Computed values

According to r2SCAN, AlN(0001) with a Mo overlayer has a specific interface energy γ<sub>i</sub> of 2.92 J/m².
At the r2SCAN+rVV10 level, YInO<sub>3</sub>(11-20) on a HfS<sub>2</sub>(0001) substrate shows a work of separation of 0.36 J/m², a smallest cross-interface atomic separation of 2.72 Å and a potential step due to the interface dipole of 0.39 eV.